Computed values

1. triclinic HfZrO4 (space group #2), Si atom occupying a Hf lattice site, chemically ordered alloy: DFT-HSE06 (remark: the carriers may be the host's own; a charge may not be stable; the host's gap may be too narrow) E(4+/2+) - E_VBM 0.59 eV, E_CBM - E(4+/2+) 4.86 eV, E(2+/0) - E_VBM 1.22 eV, E_CBM - E(2+/0) 4.23 eV
2. NH2/NH-terminated β-Si3N4(0001) (6.0/6.0 per nm²) after swapping 0.7 NH2 per nm² for Br, reaction NH2(surface) + 1/2 Br2(g) → Br(surface) + 1/2 N2(g) + H2(g), 1.50 nm^2 surface supercell: HSE06//r2SCAN+rVV10 (remark: not checked against measurements) mean ΔE_rxn from zero up to this coverage 0.20 eV
3. the aqueous conversion of [WO2(C2H5O2)(OH)(H2O)] (distorted octahedral, singlet, ligand bound by 1 alcohol O and 1 alcohol OH, protonated at coordinated alcohol O) to [WO(C2H4O2)(OH)2(H2O)] (octahedral, singlet, ligand bound by 2 alcohol O), balanced by liquid water; ligand, in any protonation state: ethylene glycol: ωB97M-V/SMD//B3LYP-D4 with no outer waters (remark: not checked against measurements) ΔG° at 25 °C 7.1 kJ/mol
4. an isolated pair of neutral Mn and Rh atoms, lowest electronic state found, classical scattering by the repulsive part of the potential, by centre-of-mass energy: scalar-relativistic CCSD(T) (remark: not checked against measurements; less sure, as one determinant describes the pair poorly) transport cross-section σtr at E = 100 eV 3.69 Å², transport cross-section σtr at E = 300 eV 2.39 Å², transport cross-section σtr at E = 1000 eV 1.36 Å², transport cross-section σtr at E = 3000 eV 0.728 Å²
5. gas-phase dissociation CoEt(CO)3⁻ (rearranged) → CoEt(CO)2⁻ (rearranged) + CO: ωB97M-V//ωB97X-D3(BJ) (remark: not checked against measurements; the double hybrid and the other functionals disagree; spin-contaminated) dissociation energy D_0 1.25 eV
6. otherwise H-covered Si(001)-2×1, reaction SiCl3* + H* → SiCl2* + HCl(g) (elimination from an adsorbed fragment; the group's Cl leaves with the other site's H, and its Si atom bonds to that site) at the two atoms of one dimer (Ge-SiCl3 and Ge-H), 2.36 nm² cell: HSE06-D3(BJ)//r2SCAN+rVV10 (remark: not checked against measurements) reaction energy including product desorption 2.19 eV, energy change of reaction up to the adsorbed products 1.91 eV, desorption energy of the volatile product 0.28 eV
7. gaseous 1,3-C4H6⁺, doublet, cation of: 1,3-butadiene: ωB97X-D3(BJ) Hirshfeld charge on each CH2 group 0.35 e, Hirshfeld charge on each CH group 0.15 e, spin population of each CH2 moiety from Hirshfeld analysis 0.42, spin population of each CH moiety from Hirshfeld analysis 0.08
8. Au-for-Pd substitution in suspended single-layer penta-PdS2: DFT-HSE06 (remark: a hybrid suits the metal reservoir poorly; a lower bound, as the guest's own compounds aren't counted; not checked against measurements) formation energy of the neutral defect, S-rich, relative to face-centred cubic Au 0.51 eV, formation energy of the neutral defect, Pd-rich, relative to face-centred cubic Au 1.79 eV
9. 4H-SiC, P atom occupying a Si lattice site adjacent to a C interstitial, 4H polytype, charge +1, spin 1, on the hexagonal site of Si, about Cs symmetry, nucleus: C with 1 C at 1.36 Å, 1 P at 1.70 Å and 1 Si at 1.82 Å, part of the defect, 1.36 Å from the atom with the most spin: r2SCAN on HSE06 geometries site spin magnetisation (Voronoi-cell integration) 0.606 electrons
10. the gas-phase reaction In(MeCp) → In + MeCp: PBE0-D3(BJ) shortest In-C distance to the leaving group in the reactant geometry 2.600 Å, longest indium-carbon distance to the departing ligand in the reactant 2.630 Å, summed Wiberg-Mayer bond order to the departing ligand 1.15, atoms-in-molecules (AIM) charge on the leaving ligand in the reactant -0.53 e, vertical electronic dissociation energy (unrelaxed fragments) 334 kJ/mol
11. clean Ru(0001), reaction AlH3(NMe3) → AlH2(NMe3)* + H* (AlH3(NMe3) = trihydrido(trimethylamine)aluminium), simulation cell cross-section 1.01 nm²: RPBE//r2SCAN+rVV10 (remark: not checked against measurements) ΔE_rxn (separated reactants → adsorbed products) -2.93 eV
12. beta-Ga2O3 (space group C2/m), N on O's site next to interstitial H, charge +1, spin 1/2, on the O site with 3 Ga at a mean 1.87 Å, about C1 symmetry, nucleus: Ga with 5 O at 1.95 to 2.11 Å and 1 N at 1.96 Å, 1.96 Å from the atom with the most spin: r2SCAN on HSE06 geometries (remark: this charge is never the stable one; the sign means little, as η is near 1) ⁶⁹Ga quadrupole coupling constant -21.5 MHz
13. the reaction Si2H6* → SiH3SiH2* + H* on Si-terminated NbSi2(10-12): RPBE//rev-vdW-DF2 (remark: not checked against measurements) reaction energy for separately adsorbed reactants and products -0.79 eV
14. reaction iPr-dad* → 2 CH3CH(CH3)NCH* on Si-terminated CoSi2(111), iPr-dad: 1,4-diisopropyl-1,4-diazabutadiene: harmonic transition-state theory on rev-vdW-DF2 (remark: this method missed its lab check on barriers) base-10 logarithm of the forward reaction rate constant in s⁻¹ at 200 °C 4.2, base-10 logarithm of the forward reaction rate constant in s⁻¹ at 300 °C 5.9, base-10 logarithm of the forward reaction rate constant in s⁻¹ at 400 °C 7.0, log10 of the site-normalized backward rate constant in s⁻¹ at unit coverages, 300 °C 3.1, reactive sticking coefficient at 300 °C (log10) 0.0
15. a 3-atom Ru cluster on Si(110), with one H on each top Si atom, lowest form found, including any reaction with the surface: r2SCAN+rVV10 (remark: this method missed its lab check; it reacts with the surface, and a lower structure may well be missing) energy gain per atom on clustering of isolated adatoms (positive if clustering is favorable) 0.83 eV, formation energy per atom relative to the bulk metal 1.36 eV, average binding energy per atom of the supported cluster, free-atom reference (positive = bound) 5.31 eV
16. monoclinic HfO2 (space group #14), Os atom occupying a Hf lattice site, net magnetization 1 μB (q = -3), 0 μB (q = -4), metastable geometry for q = -3: DFT-r2SCAN (remark: one charge is never the lowest (negative U); this method missed its lab check) E(3-/4-) - E_VBM 3.47 eV, E_CBM - E(3-/4-) 1.11 eV
17. Al(CH3CH(CH2)CH3)2 adsorbed on Al-terminated Al3Ta(110): r2SCAN+rVV10//rev-vdW-DF2 (remark: the same calculation in rev-vdW-DF2 missed its lab check; some starts fell apart, so it may be short-lived) formation energy relative to Al(s), CH4(g) and H2(g) 4.84 eV
18. orthorhombic Si2N2O (space group #36), missing N atom adjacent to a H interstitial defect, charge +1, spin 1/2, about C1 symmetry, nucleus: O with 2 Si at 1.59 to 1.64 Å, 4.62 Å from the atom with the most spin: r2SCAN on HSE06 geometries (remark: this charge is never the stable one; in a test radical the isotropic part was over 25% off the all-electron value) isotropic hyperfine parameter a for ¹⁷O -18.1 MHz, b(¹⁷O) in A∥ = a + 2b -6.12 MHz
19. additional copper atom in the amorphous Y2O3 matrix, εF = Eg/2, referenced to the VBM: DD-PBE0 on r2SCAN geometries (remark: not checked against measurements; a learned potential made the glass) charge state with the lowest formation energy 1 e
20. bimolecular oxidative-addition reaction between RhCl(PF3)(g) and SiH2Cl2(g) producing Rh(SiH2Cl)Cl2(PF3)(g): r2SCAN-D4//ωB97X-D3(BJ) (remark: the same calculation in ωB97M-V missed its lab check on activation energies) 298 K enthalpy of the transition structure for elementary step 2 of 2 on the singlet PES relative to infinitely separated reactants -117.5 kJ/mol
21. isolated neutral Ar–Cs atom pair, lowest state identified, spin-unrestricted SCF: scalar-relativistic r2SCAN expectation value of the S² operator with the atoms 3.25 Å apart 0.75, expectation value of the S² operator with the atoms 3.5 Å apart 0.75, expectation value of the S² operator with the atoms 3.75 Å apart 0.75
22. clean W(110) vs. a-Si3N4 bearing 4.3 NH2/nm² and 4.3 NH/nm², initial uptake of dichlorobis(cyclopentadienyl)hafnium after the inhibitor (dimethylamino)trimethylsilane (100 Pa; a layer with a one-molecule gap in each cell wherever it stays), at 10 Pa precursor: transition-state theory on optB88-vdW//r2SCAN+rVV10 (no better than guessing on published processes) (remark: r2SCAN+rVV10 missed its lab check on sticking probabilities; first steps on ideal surfaces, not a film's selectivity; one patch of a glass that a learned potential made; the reference surface relaxed to a lower form; the slab has a lower form; this approach missed its lab check on selectivity; uptake on W(110) may be too high) decadic logarithm of the uptake rate ratio r(W(110))/r(Si3N4) at 150 °C 6.1
23. amorphous TiO2 with 4.1 OH/nm², reaction O-H* + MoO2Cl2 → O-MoO2Cl* + HCl at a full inhibitor layer of acetic acid (bound by AcOH + OH* → C2H3O2* + H2O; 4.1 per nm²), less one molecule per cell,, simulation cell cross-section 1.46 nm²: ωB97M-V//r2SCAN+rVV10 (remark: not checked against measurements; one patch of a glass that a learned potential made) ETS relative to the separated reactants -0.14 eV, ΔE‡ (from the adsorbed state) 0.84 eV, change in transition-state energy on inhibition, inhibited minus uninhibited, most favourable site on each surface 0.64 eV, ΔE_rxn (separated reactants → adsorbed products) -0.68 eV, ΔEr for non-interacting reactants going to non-interacting products -0.44 eV
24. (31-42) twin boundary of hexagonal close-packed Hf: DFT-r2SCAN (remark: not checked against measurements; may depend on the cell's size; the boundary is a wide layer) work of separation relative to the crystal's relaxed free surfaces 3.20 J m⁻²